Computed values

Compound	Symmetry	Functional	ΔH$_f$ [eV atom⁻¹]
orthorhombic Sc$_6$CoNi$_2$	Immm	r²SCAN	-0.3